DFT results

extra W atom in organosilicate glass (SiCOH), CH₂ bridge fraction 25%, charge +3, Fermi level at the gap centre, ⟨lowest-energy site⟩ averaged over the simulation cells | HSE06 on r2SCAN geometries (remark: not checked against measurements; the glass is a bond-switching model) | solution energy (against a free W atom) 2.82 eV
Co [#194], one carbon atom captured by a single vacancy, ferromagnetic, C coordinated by 5 Co, including the vacancy formation energy, referenced to CH₄ with H₂ released | RPBE (remark: not checked against measurements) | solution energy (without zero-point energy) 3.74 eV | solution energy (with zero-point energy) 3.19 eV